DFT results

Within DFT (PBEsol), a (1 0 0)-oriented Ca3Ag2Zn surface (Cmmm, no. 65) (10.2 Å thick film) (remark: doubtful) is found to have a density of states within about 0.2 eV of the Fermi level of 0.820 states/eV per atom.
a (1 1 0)-oriented La2AsTe surface (P4/mmm, no. 123) (6.3 Å thick film) was studied in HSE06 hybrid DFT, where its density of states within about 0.2 eV of the Fermi level equals 0.405 states/eV per atom.
a (1 0 1)-oriented Mg4NbRh5 surface (P4/mmm, no. 123) (12.2 Å thick film) was studied in DFT-LDA, where its density of states within about 0.2 eV of the Fermi level equals 0.635 states/eV per atom.
A (11-20) slab of Pd2AsTe (t ≈ 8 Å, outermost Te atoms replaced with Se) was studied in HSE12s (remark: doubtful), where its density of states within about 0.2 eV of the Fermi level equals 0.328 states/eV per atom.
The (10-10) surface of Sc2RhGa3 (P63/mmc) (13.6 Å film) was studied in r2SCAN meta-GGA, where its density of states within about 0.2 eV of the Fermi level equals 0.500 states/eV per atom.
Within DFT (PBEsol), a (1 1 0)-oriented RuIr5 surface (P4/mmm, no. 123) (5.7 Å thick film) (remark: doubtful) is found to have a density of states within about 0.2 eV of the Fermi level of 1.256 states/eV per atom.
The (001) surface of AuSn3Sb (P21/c) (12.0 Å film) was studied in HISS, where its density of states within about 0.2 eV of the Fermi level equals 0.353 states/eV per atom.
a (1 0 0)-oriented MnAu2Ag surface (I-4m2, no. 119) (8.0 Å thick film) was studied in HSEsol (remark: doubtful), where its density of states within about 0.2 eV of the Fermi level equals 0.340 states/eV per atom and its spin polarisation near the Fermi level equals -32.71 %.
Within optB88-vdW, a (0 1 0)-oriented TaRuSi surface (Pnma, no. 62) (5.8 Å thick film) is found to have a density of states within about 0.2 eV of the Fermi level of 0.955 states/eV per atom.
Within DFT-LDA, the (100) surface of Fe4CoPdNi2 (I4mm) (9.0 Å film) is found to have a density of states within about 0.2 eV of the Fermi level of 0.978 states/eV per atom, a spin polarisation near the Fermi level of -56.57 % and a largest spin moment on one atom of 2.995 μB.
Within BEEF-vdW, a (0 1 0)-oriented Zr2Ta3Ge4 surface (P2_1/c, no. 14) (3.5 Å thick film) is found to have a density of states within about 0.2 eV of the Fermi level of 0.940 states/eV per atom.
a (1 0 0)-oriented NiBi4 surface (P4/nbm, no. 125) (9.7 Å thick film) was studied in optB86b-vdW, where its density of states within about 0.2 eV of the Fermi level equals 0.581 states/eV per atom.
HfTa4C5 (I4/m) was studied in r²SCAN+SOC, where its density of states within about 0.2 eV of the Fermi level equals 0.277 states/eV per atom.
a (1 0 1)-oriented Ta4CoP surface (P4/mcc, no. 124) (7.7 Å thick film) was studied in r2SCAN meta-GGA, where its density of states within about 0.2 eV of the Fermi level equals 0.839 states/eV per atom.
Within HSE12s, a (1 0 0)-oriented ScRuNiSi2 surface (I-4m2, no. 119) (7.7 Å thick film) is found to have a density of states within about 0.2 eV of the Fermi level of 0.435 states/eV per atom.
Within HSE06 hybrid DFT, a (010) slab of Ca2PdAu (thickness: approx. 9 Å, indexing: ordered cell, substitution: Cu for outermost Au) (remark: doubtful) is found to have a density of states within about 0.2 eV of the Fermi level of 0.375 states/eV per atom.
Within WC, a (100) slab of Y8Ag2Ga (thickness: approx. 8 Å, indexing: ordered cell, substitution: Li for outermost Ag) is found to have a density of states within about 0.2 eV of the Fermi level of 1.279 states/eV per atom.
The (001) surface of Pd2AsSe (P21/c) (11.4 Å film) was studied in TM, where its density of states within about 0.2 eV of the Fermi level equals 0.472 states/eV per atom.
Within vdW-DF3-opt2, a (0 0 1)-oriented V11Mo surface (Immm, no. 71) (6.3 Å thick film) is found to have a density of states within about 0.2 eV of the Fermi level of 1.595 states/eV per atom.
The (001) surface of Rh2Zn (I4/mmm) (5.5 Å film) was studied in DFT (PBEsol), where its density of states within about 0.2 eV of the Fermi level equals 2.365 states/eV per atom.
a (11-20)-oriented SrCaPtAl surface (R3m, no. 160) (10.8 Å thick film) was studied in r2SCAN meta-GGA, where its density of states within about 0.2 eV of the Fermi level equals 0.773 states/eV per atom.
Within HSEsol, a (1 1 0)-oriented NaCl-type americium phosphide surface (8.0 Å thick film) is found to have a density of states within about 0.2 eV of the Fermi level of 0.433 states/eV per atom, a spin polarisation near the Fermi level of 99.99 % and a largest spin moment on one atom of 5.999 μB.
A (0001) film of Ta2Nb5 (about 13 Å thick ({111} on the underlying cubic axes), with V for the outermost Ta) was studied in r2SCAN meta-GGA, where its density of states within about 0.2 eV of the Fermi level equals 1.117 states/eV per atom, its spin polarisation near the Fermi level equals 4.17 % and its largest spin moment on one atom equals 2.346 μB.
Y2RhNiAl (Imm2, no. 44) was studied in mBEEF, where its density of states within about 0.2 eV of the Fermi level equals 0.723 states/eV per atom.
A (010) slab of Co2Ni3As2 (thickness: approx. 11 Å, indexing: ordered cell, substitution: Fe for outermost Co) was studied in r2SCAN meta-GGA, where its density of states within about 0.2 eV of the Fermi level equals 0.622 states/eV per atom, its spin polarisation near the Fermi level equals -24.33 % and its largest spin moment on one atom equals 2.950 μB.
A two-dimensional (2D) nanosheet of HfTaTi2Se8 (Cm, no. 8) (1 monolayer) was studied in HSE12s, where its density of states within about 0.2 eV of the Fermi level equals 0.283 states/eV per atom.
A (100) slab of IrNi4 (t_film ≈ 8 Å, surface ∥ parent {310}_cubic, outermost Ni → Fe) was studied in HSE06 hybrid DFT, where its density of states within about 0.2 eV of the Fermi level equals 0.302 states/eV per atom, its spin polarisation near the Fermi level equals -25.08 % and its largest spin moment on one atom equals 3.521 μB.
Within HSE06 hybrid DFT, a (1 0 0)-oriented TaCo4Al3 surface (I4/mmm, no. 139) (4.1 Å thick film) is found to have a density of states within about 0.2 eV of the Fermi level of 0.231 states/eV per atom, a spin polarisation near the Fermi level of 33.98 % and a largest spin moment on one atom of 1.630 μB.
a (0 0 1)-oriented BaNiGa2 surface (Cmcm, no. 63) (14.1 Å thick film) was studied in DFT (PBEsol), where its density of states within about 0.2 eV of the Fermi level equals 0.719 states/eV per atom.
a (11-20)-oriented Y2TeS surface (P6_3/mmc, no. 194) (4.0 Å thick film) was studied in r²SCAN+SOC, where its density of states within about 0.2 eV of the Fermi level equals 0.749 states/eV per atom.
Within DFT (PBEsol), a (1 0 0)-oriented CoPdNi surface (C2/m, no. 12) (15.9 Å thick film) is found to have a density of states within about 0.2 eV of the Fermi level of 1.030 states/eV per atom, a spin polarisation near the Fermi level of -70.32 % and a largest spin moment on one atom of 1.903 μB.
Within DFT (PBEsol), gadolinium ditelluride (P4/nmm, no. 129) (remark: doubtful) is found to have a density of states within about 0.2 eV of the Fermi level of 0.704 states/eV per atom.